Simulation summary

Cs₃Pu₂Br₉ (P-3m1); r2SCAN+U; computed least direct gap: 1.99 eV; computed band gap with spin-orbit coupling: 1.80 eV
Fe₁₂Cu₂Al₃₇ (Cm); r²SCAN; nearest neighbours (Fe–Al): 2.34 Å; nearest neighbours (Cu–Al): 2.37 Å
BaFe₂H₆ (P6/mmm); HSE06; computed band gap: 0.00 eV
ScNpZrO₆ (P4₂nm); r²SCAN; hole mass (in the ab plane): 9.4 m_e
K2LiPuCl6 (P21/c); HSE06; computed band gap: 3.66 eV
RbCa(NH2)3 (C2/c); r²SCAN; mean Bader charge (Rb): 0.84 e; mean Bader charge (Ca): 1.58 e; mean Bader charge (N): -1.37 e; mean Bader charge (H): 0.28 e
RbMoO(PO₄)Cl (P4/nmm); HSE06; computed least direct gap: 2.85 eV
Tl₂Sr(SeO₃)₂ (C2/m); r2SCAN+rVV10; energy above hull: 55 meV/atom; cohesive energy: 4.06 eV/atom; density: 6.17 g/cm³; formation energy with spin-orbit coupling: -1.382 eV/atom
tetragonal thallium monosulfide (I4/mcm); r2SCAN+rVV10; mean Bader charge (Tl): 0.77 e; mean Bader charge (S): -0.77 e
L21 Ru₂MnGe; r²SCAN; permittivity at 633 nm (ε1): 13; permittivity at 633 nm (ε2): 25
CsLiAgCl₃ (Cmcm); HSE06; computed band gap: 4.28 eV
KAgS (Pnma); r2SCAN+rVV10 shifted to the HSE06 gap; refractive index at long wavelengths: 1.99; electronic permittivity: 3.96; refractive index at 589 nm: 2.10; birefringence at long wavelengths: 0.237; birefringence at 589 nm: 0.315; Abbe number: 12
ordered MoSe₁.₅S₀.₅ (P3m1); r2SCAN+rVV10; electrons per atom (filled shells, Mo 4d): 5.2; band centre from the valence band top (filled shells, Mo 4d): -3.20 eV; electrons per atom (filled shells, Se 4p): 4.2; band centre from the valence band top (filled shells, Se 4p): -3.60 eV; electrons per atom (filled shells, S 3p): 4.3; band centre from the valence band top (filled shells, S 3p): -3.89 eV
Rb₂KVCl₆ (C2/m); r2SCAN+U+rVV10; site moments (V): 1.75 μB
α1-chromium(II) diphosphate (C2/c); HSE06; computed least direct gap: 4.20 eV
PdTe₂ (palladium ditelluride) (C2/m); r2SCAN+rVV10; interband ε2 (0.5 eV): 86; interband ε2 (0.75 eV): 54; interband ε2 (1 eV): 39; interband ε2 (1.25 eV): 34; interband ε2 (1.5 eV): 28; interband ε2 (2 eV): 22
SrHfSi₂O₇ (P2₁/c); r²SCAN; bulk modulus: 111 GPa
YCr₄Al₈ (I4/mmm); r2SCAN+SOC; magnetic anisotropy constant: -0.40 MJ/m³; magnetic anisotropy energy: -0.13 meV per magnetic atom
ZrV2Al4 (I4/mmm); r²SCAN; states at the Fermi level: 0.26 per eV per atom
KGdF4 (Pnma); r²SCAN; mean Bader basin volume (K): 18.0 Å³; mean Bader basin volume (Gd): 13.5 Å³; mean Bader basin volume (F): 13.7 Å³
Ti₄Co₃ (R-3); r²SCAN; shear modulus: 74.1 GPa; Young's modulus: 188 GPa; Poisson ratio: 0.27; density: 6.30 g/cm³; hydrostatic bulk modulus: 136 GPa; universal anisotropy index: 0.02
Mg₃Pd₂Ga₄ (C2/m); r²SCAN; volume: 16.9 Å³/atom
NaAlO2 (Pna21); r²SCAN; gap slope with pressure: 72.4 meV/GPa; computed gap slope with log volume: -6.28 eV; computed least direct gap slope with log volume: -6.45 eV; hydrostatic bulk modulus: 86.7 GPa
Pd₃Ag₂Se₂ (C2/m); r²SCAN; interband ε2 (3 eV): 8.9; interband ε2 (5 eV): 6.2
UPd₅Al₂ (I4/mmm); r²SCAN; unscreened plasma energy of free electrons: 3.46 eV; least unscreened plasma energy over polarisations: 2.68 eV; lowest plasmon: 12.39 eV; sunlight absorbed by an opaque piece: 47 %; daylight through a 10 nm film: 26 %; width of hyperbolic range: 0.00 eV
NbVCu2Ge4 (P4mm); r²SCAN; magnetic moment: 0.00 μB/atom
K₃(S₂O₇)(HSO₄) (P2₁/c); HSE06; computed least direct gap: 7.33 eV; computed band gap with spin-orbit coupling: 7.33 eV
Na₂BaAg₂Sb₂ (R-3m); r2SCAN+rVV10; electrons per atom (filled shells, Ba 5p): 6.0; band centre from the valence band top (filled shells, Ba 5p): -14.07 eV; electrons per atom (filled shells, Ag 4d): 9.9; band centre from the valence band top (filled shells, Ag 4d): -5.01 eV; electrons per atom (filled shells, Sb 5s): 1.7; band centre from the valence band top (filled shells, Sb 5s): -9.47 eV
RbCrO3Cl (P21/c); r²SCAN; nearest neighbours (Cr–O): 1.60 Å; nearest neighbours (Cr–Cl): 2.17 Å; nearest neighbours (Rb–O): 2.92 Å
PuAl₂Si₂ (Imma); r²SCAN; magnetic moment: 0.00 μB/atom
C₁₆H₈F₃I₃N₂ (Pc); r2SCAN+rVV10; formation energy: -0.09 eV/atom
SnP (tin monophosphide) (P4/mmm); r²SCAN; plasma frequency: 5.21 eV; rms Fermi velocity: 10.0 ×10⁵ m/s; resistivity times mean free path: 19.5 ×10⁻¹⁶ Ω m²; lowest plasma frequency: 4.09 eV; highest plasma frequency: 5.69 eV; resistivity times mean free path along best axis: 15.6 ×10⁻¹⁶ Ω m²